DFT results

Q: What does LAK + Landauer transport give for B at the Σ3 (112)[1-10] CTB in BCC W (interstitial, 8.13 solute atoms/nm²) (remark: the same calculation in r2SCAN missed its lab check on pure metals' clean boundaries; may not be converged)?
A: The change in specific resistance relative to the clean grain boundary is 0.26 fΩ m², the specific resistance is 1.37 fΩ m², the electron reflection coefficient R (mean) is 50.1 % and the Landauer conductance per unit area is 0.3656 ×10¹⁵ S/m².

Q: What does PBEsol + Landauer transport give for Zn guest atoms at the symmetric (20-21)[1-210] tilt boundary of hcp Ru (substituted for Ru, areal solute concentration 1.39 atoms/nm²) (remark: the same calculation in r2SCAN missed its lab check on pure metals' clean boundaries; may not be converged)?
A: The change in specific resistance relative to the clean grain boundary is 0.088 fΩ m², the specific resistance is 0.560 fΩ m², the electron reflection coefficient R (mean) is 45.6 % and the Landauer conductance per unit area is 0.8134 ×10¹⁵ S/m².

Q: What does LAK + Landauer transport give for F at the Σ9 (114)[1-10] symmetric tilt boundary in face-centred cubic Ir (substituted for Ir, areal solute concentration 3.19 atoms/nm²) (remark: the same calculation in r2SCAN missed its lab check on pure metals' clean boundaries; a lower structure may exist; may not be converged)?
A: The change in specific resistance relative to the clean grain boundary is 0.188 fΩ m², the specific resistance is 0.757 fΩ m², the electron reflection coefficient R (mean) is 60.5 % and the Landauer conductance per unit area is 0.7987 ×10¹⁵ S/m².

Task: estimate the PBEsol + Landauer transport result for Sc at the Σ17 (410)[001] symmetric tilt grain boundary in fcc Cu (substituting for Cu, 3.79 solute atoms per nm²) (remark: the same calculation in r2SCAN missed its lab check on pure metals' clean boundaries; may not be converged).
Answer: change in specific resistance relative to the clean grain boundary 0.126 fΩ m², specific resistance 0.254 fΩ m², electron reflection coefficient R (mean) 22.5 % and Landauer conductance per unit area 0.8837 ×10¹⁵ S/m²

Task: estimate the PBEsol + Landauer transport result for Co replacing Ti at the (113) twin boundary of C54-type TiSi2 (1.4 at./nm² of solute, a < b < c) (remark: the same calculation in r2SCAN missed its lab check on pure metals' clean boundaries; may not be converged).
Answer: change in specific resistance relative to the clean grain boundary 0.21 fΩ m², specific resistance 1.87 fΩ m², electron reflection coefficient R (mean) 52.9 % and Landauer conductance per unit area 0.2829 ×10¹⁵ S/m²